compound; symmetry; system; method; remark; anisotropic ¹⁸³W hyperfine coupling constant b (A∥ = a + 2b) [MHz]
diamond cubic elemental silicon; Fd-3m, no. 227; tungsten in an interstitial position, charge +1, spin 1/2, about C3v symmetry, nucleus: W with 10 Si at 2.43 to 2.79 Å, part of the defect and with the most spin; HSE06; "transition-metal guests' couplings missed their lab check; sensitive to the k-mesh; rough, as it's sensitive to the k-mesh; the orbital term is left out, and may be large; the isotropic part lacks core polarization; in a test radical the isotropic part was over 25% off the all-electron value"; 9.61
4H-SiC; P63mc; interstitial W, 4H polytype, charge +1, spin 1/2, about C3v symmetry, nucleus: W with 6 C at 2.19 to 2.31 Å and 6 Si at 2.21 to 2.55 Å, part of the defect and with the most spin; DD-PBE0 on HSE06 geometries; "transition-metal guests' couplings missed their lab check; the orbital term is left out, and may be large; the isotropic part lacks core polarization"; 17.5